compound & system & method & result \\
\hline
product complex of the gas-phase ligand exchange TiHCpCl2 + AlH3 → TiH2CpCl + AlH2Cl & spin multiplicity 1 & ωB97X-D3(BJ) & Ti–Cl distance (bond broken in the reaction) 4.11 Å; bond order (Mayer) of the Ti–Cl bond broken on going from reactants to products 0.00; Al–H distance (bond broken in the reaction) 1.72 Å; bond order (Mayer) of the Al–H bond broken on going from reactants to products 0.48; Ti-H bond distance (bond that forms during the reaction) 1.81 Å; Mayer bond order of the new Ti–H bond made by the reaction 0.45 \\
transition state for the gas-phase protolysis reaction Ti(CH₃)Cl₃ + H₂O₂ → Ti(CH₃)(OOH)Cl₂ + HCl & singlet pathway & ωB97X-D3(BJ) & breaking titanium–chlorine bond distance 2.66 Å; breaking-bond Ti-Cl MBO 0.49; breaking hydrogen–oxygen bond distance 1.36 Å; breaking-bond H-O MBO 0.28; r(Ti–O) for the bond being formed 2.01 Å; Ti–O Mayer bond order (forming bond) 0.91 \\
gas-phase ligand exchange between Ti(CH₃)Cl₃ and SiCl₄ to form TiCl₄ and SiCl₃CH₃ & - & ωB97X-D3(BJ) & distance between the newly bonded Ti and Cl atoms in the first product 2.16 Å; MBO of the newly formed Ti–Cl bond in product 1 1.20; charge on Ti in the first product from Hirshfeld population analysis 0.42 e; new Si–C bond length in the second product 1.84 Å; MBO of the newly formed Si–C bond in product 2 1.18; Hirshfeld atomic charge of Si in the second reaction product 0.36 e \\